Formula	Symmetry	Case	Theory	Remark	Theoretical VBM–CBM gap [eV]
Co2N(100) surface	#58	6.3 Å thick film	HSE	-	0.00
Pt5Sn(010) surface	#65	11.9 Å thick film	HSE	-	0.00
Pd2Au6Al	#12	-	HSE12s	-	0.00
YbCuAs2(100) surface	#129	7.8 Å thick film	HSEsol	-	0.00
ScAgTe2	P-3m1	-	SCAN+rVV10	-	0.33
Nb7Mo	#139	-	r²SCAN	-	0.00
Co3Al(110) surface	#225	4.0 Å thick film	PBEsol+SOC	-	0.00
NbMoCuAl3	#186	-	OFR2	-	0.00
Ag3SeF2	#71	-	HSE	-	0.00
NbWSnS6	#8	atomically thin sheet, 2L	vdW-DF3-opt2	-	0.00
Hf2NbC3(10-10) surface	#164	11.1 Å thick film	HSE	-	0.00
Ba2LaRuO6	#225	-	GGA-PBEsol	not the ground state; doubtful: the gap is so narrow that the bands may be crossed or inverted	0.05